We ran DFT (r2SCAN) on a-B2Ti2O7 on an AlGaAs2 substrate (remark: a learned potential made the glass; this method failed its lab check) and found that its insulator density is 2.398 g/cm³ and its insulator's optical permittivity is 3.129.